thermal Cu ALD on Cu(111) (Cu(acac)2 + SiH(CH3)3), doses: 10 Pa for 2 s then 100 Pa for 10 s, with 5 s purges, acac: acetylacetonate
functional: a mean-field microkinetic model on rev-vdW-DF2 (worse than guessing on published processes)
remark: this model missed its lab check; the precursor already loosens a ligand as it lands; the model has no sink for the precursor's carbon, so any that stays limits growth; rests on which adsorbates are assumed to crowd each other; the window has gaps
minimum ALD-window substrate temperature (50–400 °C scanned): 50 °C

fluorinated (-111) surface of monoclinic HfO2 with 18.3 F atoms per nm², reaction Hf(NMe2)3* + F* + Ga(NMe2)3(g) → Hf(NMe2)4* + GaF(NMe2)2(g) at a top Hf atom (originally bonded to 6 F; already out on the surface, 6.3 Å from its lattice site), on a reconstructed surface, cell area 1.31 nm²
functional: rev-vdW-DF2//r²SCAN+rVV10
remark: not checked against measurements; includes a rearrangement of the surface; the surface has many rebuilt forms, and lower ones may exist; the surface is metastable, as it has a lower form
energy change on ligand uptake: 0.28 eV